LDA on r²SCAN+rVV10 geometries gives the 180° domain wall on (100) in polar orthorhombic (Pca21) Hf0.5Zr0.5O2 (with the tetragonal pattern reversed and the polar layers in register, cations ordered in planes that alternate along c, at +1% biaxial strain across the polar axis) (remark: not checked against measurements) a wall energy of 270.8 mJ/m² and a barrier for the whole wall to move one step (with oxygen crossing the cation plane) of 39.2 mJ/m².
r²SCAN+rVV10 gives the 180-degree domain wall lying in (010) in ferroelectric Pca21 Zr0.821Ti0.179O2 (opposite tetragonal pattern on the two sides, polar layers in registry, local Pbca structure, one random alloy configuration, 168-site supercell) (remark: not checked against measurements) a wall energy of 15 mJ/m² and a mean barrier for the wall to move one step, held flat (with oxygen crossing the cation plane) of 198 mJ/m².